DFT results

r2SCAN+rVV10 with HSE06 band edges gives α-Al (100) on tetragonal InGaP<sub>2</sub> (001) [zincblende (100)], fit 3 (remark: this method failed a lab check: a barrier's change between two metals on one substrate) an electron barrier of 0.906 eV and a hole barrier of 0.875 eV.
r2SCAN with hybrid band edges gives amorphous Hf2Sc2O7 on 4H-SiC (remark: a learned potential made the glass; this method failed a lab check: barrier for electrons) an electron barrier of 0.859 eV.
r2SCAN+rVV10 with HSE06 band edges gives 1L-SnSe/Cr (110) (remark: the sheet didn't stay whole; this method failed a lab check: a barrier's change between two contacts, against spectra) an electron barrier of 0.977 eV and a hole barrier of 0.569 eV.
r2SCAN with HSE06 band edges gives ZnSe (001) covered by TiN (remark: this method failed a lab check: a barrier's change between two contacts on one III–V crystal; this method failed a lab check: a barrier's change between two nitrides or other such compounds on Si or Ge) an electron barrier of 1.02 eV and a hole barrier of 1.27 eV.